DFT (LDA) predicts that a Ga dopant on an Al site in Heusler AlPd₂Sc (1 in 8) has a D(E) averaged from about 0.4 eV below to about 0.4 eV above E_F of 0.525 states/eV per atom. DFT-PBEsol predicts that Tl substituting for Ga in Ba5Ga2Al3Sn (space group P-6m2) (1 in 6) has a D(E) averaged from about 0.4 eV below to about 0.4 eV above E_F of 0.499 states/eV per atom. DFT-HSE06 predicts that Mo6BiSe8 (space group R-3) has a D(E) averaged from about 0.4 eV below to about 0.4 eV above E_F of 0.302 states/eV per atom. DFT-HSE06 gives a neutral vacant Rh site (11-fold site) in hexagonal Rh₆HfSiP₃ (space group No. 174) (33-atom cell) a D(E) averaged from about 0.4 eV below to about 0.4 eV above E_F of 0.333 states/eV per atom. DFT-r2SCAN predicts that orthorhombic Sn₂Zn₂Ca (space group No. 69) has a D(E) averaged from about 0.4 eV below to about 0.4 eV above E_F of 0.197 states/eV per atom. DFT-r2SCAN gives orthorhombic AlNi₂ (space group No. 62) a D(E) averaged from about 0.4 eV below to about 0.4 eV above E_F of 0.604 states/eV per atom, a shear modulus (VRH average) of 74.42 GPa, a Hill-averaged Young's modulus of 197.7 GPa, a Poisson's ratio (Voigt–Reuss–Hill average) of 0.328, an isotropic aggregate V_P of 6.389 km/s and a transverse sound velocity v_t of the polycrystalline aggregate of 3.233 km/s. DFT-PBEsol gives an As dopant on a Sb site in trigonal PtBa₆Sb₂ (space group No. 157) (1 in 6) a D(E) averaged from about 0.4 eV below to about 0.4 eV above E_F of 0.925 states/eV per atom. r2SCAN+rVV10 gives a Zn dopant on an Al site in tetragonal Al₂GaY (space group No. 123) (1 in 16) a D(E) averaged from about 0.4 eV below to about 0.4 eV above E_F of 0.308 states/eV per atom. r2SCAN+D3(BJ) predicts that a neutral vacant Mo site in tetragonal RhMo₂V₃ (space group No. 123) (24-atom cell) has a D(E) averaged from about 0.4 eV below to about 0.4 eV above E_F of 0.904 states/eV per atom. r2SCAN+SOC predicts that a neutral native B interstitial in rhombohedral Zr₆BI₁₂ (space group No. 148) (38-atom cell) has a D(E) averaged from about 0.4 eV below to about 0.4 eV above E_F of 0.297 states/eV per atom. DFT (LDA) gives a Ge dopant on a Si site in orthorhombic La₅Si₂Sb (space group No. 69) (1 in 8) a D(E) averaged from about 0.4 eV below to about 0.4 eV above E_F of 1.129 states/eV per atom. DFT-PBEsol predicts that a Co dopant on a Fe site (3-fold site) in tetragonal Fe₅B₂Si (space group No. 140) (1 in 20) (remark: doubtful: it relaxed to a cell whose proportions differ from the given one's by over 8%) has a D(E) averaged from about 0.4 eV below to about 0.4 eV above E_F of 0.922 states/eV per atom, a spin polarization P close to the Fermi level of -39.63 %, a total spin magnetic moment of the cell of 29.57 μ_B and a maximum spin magnetic moment on a single atom of 1.858 μ_B.